With r2SCAN+rVV10, we obtain for adsorbed SiH$_3$ on amorphous Al$_2$O$_3$ at an OH coverage of 7.2 groups per nm² (molecular adsorbate, areal density 0.90 nm⁻²) (remark: one small patch, and a learned potential made the glass; the surface is metastable, as it has a lower form) a shortest bond from adsorbate Si to surface O of 1.70 Å and a largest change in Si-H bond length on adsorption of -0.006 Å.
With rev-vdW-DF2, we obtain for SiBr$_4$ on Ru(0001) precovered with 0.25 ML O in hcp sites, (2×2) cell (molecular adsorbate, areal density 0.99 nm⁻²) (remark: at best metastable, as a reacted form is lower in r2SCAN+rVV10) a shortest bond from adsorbate Si to surface O of 1.69 Å.